When the reaction Hf* + F* + Hacac(g) → Hf(acac)* + HF(g) at a top Hf atom (originally bonded to 5 F and 1 O) on F-covered amorphous HfO2 (6.7 F atoms/nm²) (lateral cell area of 1.19 nm²) is calculated with HSE06-D3(BJ)//r2SCAN+rVV10 (remark: not checked against measurements; a state may be metastable; one patch of a glass that a learned potential made; the surface is metastable, as it has a lower form), the energy change on ligand uptake is -0.48 eV.
We ran ωB97M-V//r2SCAN+rVV10 on the reaction Zn* + Hacnac(g) → Zn(acnac)* + H* (on O) (acnac = 4-iminopent-2-en-2-olate) at a top Zn atom (originally bonded to 3 O) on bare wurtzite ZnO(10-10) (1.34 nm² cell) (remark: not checked against measurements) and found that its energy change on ligand uptake is -2.23 eV.
We ran RPBE//r2SCAN+rVV10 on the reaction Al(SCH3)* + F* + CH3SH(g) → Al(SCH3)2* + HF(g) at the added Al atom (originally bonded to 5 F) on α-AlF3(01-12) with one added AlF3 unit (1.92 nm² cell) (remark: not checked against measurements) and found that its energy change on ligand uptake is 0.77 eV.
We ran rev-vdW-DF2//r2SCAN+rVV10 on the reaction Al* + F* + Al(CH3)3(g) → Al(CH3)* + AlF(CH3)2(g) at a top Al atom (originally bonded to 2 O and 2 F) on F-covered amorphous Al2O3 (7.2 F atoms/nm²) (lateral cell area of 1.11 nm²) (remark: not checked against measurements; one patch of a glass that a learned potential made; the surface is metastable, as it has a lower form) and found that its energy change on ligand uptake is -0.31 eV.
We ran r2SCAN+rVV10 on the reaction Zr(C2H5)* + F* + Zn(C2H5)2(g) → Zr(C2H5)2* + ZnF(C2H5)(g) at a top Zr atom (originally bonded to 6 F) on (100) surface of β-ZrF4 (lateral cell area of 1.54 nm²) (remark: not checked against measurements) and found that its energy change on ligand uptake is 1.45 eV.
When the reaction Hf(PMe3)* + PMe3(g) → Hf(PMe3)2* at a top Hf atom (originally bonded to already come out onto the surface, 6.3 Å from its site, and has 6 F) on fluorinated m-HfO2(-111) with 18.3 F/nm² (restructured surface, 1.31 nm² supercell) is calculated with r2SCAN+rVV10 (remark: not checked against measurements; a state may be metastable; the surface has many rebuilt forms, and lower ones may exist; the surface is metastable, as it has a lower form), the energy change on ligand uptake is -1.45 eV.
We ran r2SCAN+rVV10 on the reaction Hf* + F* + HNMe2(g) → Hf(NMe2)* + HF(g) at a top Hf atom (originally bonded to 6 F) on HfF4(100) (1.52 nm² cell) (remark: not checked against measurements) and found that its energy change on ligand uptake is 0.68 eV.
We ran ωB97M-V//r2SCAN+rVV10 on the reaction Ga(OH)* + F* + H2O(g) → Ga(OH)2* + HF(g) at a top Ga atom (originally bonded to 3 F and 2 O) on fluorinated β-Ga2O3(010) with 11.6 F/nm² (lateral cell area of 1.37 nm²) (remark: not checked against measurements; the surface is metastable, as it has a lower form) and found that its energy change on ligand uptake is -0.07 eV.
We ran rev-vdW-DF2//r2SCAN+rVV10 on the reaction LaI2* + F* + SiI4(g) → LaI3* + SiFI3(g) at a top La atom (originally bonded to 9 F) on (0001) surface of LaF3 (lateral cell area of 1.33 nm²) (remark: not checked against measurements) and found that its energy change on ligand uptake is -0.48 eV.
We ran RPBE//r2SCAN+rVV10 on the reaction ZnBr* + F* + HBr(g) → ZnBr2* + HF(g) at a top Zn atom (originally bonded to 5 F) on (110) surface of ZnF2 (lateral cell area of 1.65 nm²) (remark: not checked against measurements) and found that its energy change on ligand uptake is 0.04 eV.
We ran RPBE//r2SCAN+rVV10 on the reaction Sc(acac)2* + F* + Sn(acac)2(g) → Sc(acac)3* + SnF(acac)(g) at a top Sc atom (originally bonded to 5 F) on ScF3(100) at its fivefold site (1.62 nm² cell) (remark: not checked against measurements; a state may be metastable; crowded by its periodic images; includes a rearrangement of the surface) and found that its energy change on ligand uptake is 2.44 eV.
We ran rev-vdW-DF2//r2SCAN+rVV10 on the reaction Ga(acac)* + F* + Hacac(g) → Ga(acac)2* + HF(g) at a top Ga atom (originally bonded to 5 F) on GaF3(01-12) at its fivefold site (2.01 nm² cell) (remark: not checked against measurements; a state may be metastable) and found that its energy change on ligand uptake is 0.37 eV.